At the r²SCAN level, triclinic Y₁₂Si₅S₂₈ in P1 shows a volume of 21.1 Å³ per atom.

At the r²SCAN level, hexagonal Zr-Ru-Ga compound Zr₂RuGa₃ in P6₃/mmc shows a volume of 16.7 Å³ per atom.

According to r²SCAN+rVV10, monoclinic Mg₂CdTeSe₂ in Cc has a volume of 28.9 Å³ per atom.

At the r²SCAN+U level, monoclinic Li₂FeCrO₄ (lithium iron chromium oxide) in C2/m shows a volume of 8.9 Å³ per atom.

At the r²SCAN level, La4Cu3Si in Pm shows a volume of 25.1 Å³ per atom.

According to r²SCAN, 1T-ZrTe₂ has a volume of 32.5 Å³ per atom.

According to r²SCAN+rVV10, monoclinic KIn₅Se₈ (potassium indium selenide) in C2/m has a volume of 27.0 Å³ per atom.

According to r²SCAN+rVV10, rhombohedral Ca-Pt compound Ca₃Pt₂ in R3̄ has a volume of 24.6 Å³ per atom.